DFT results

compound & space group & method & remark & E$_{mix}$ (ref. InTaO$_4$ and InNbO$_4$, both P2/c) [meV atom⁻¹] \\
\hline
In$_2$TaNbO$_8$ & P2 & N12 & doubtful: it includes the strain energy of another functional's geometry & -0.052 \\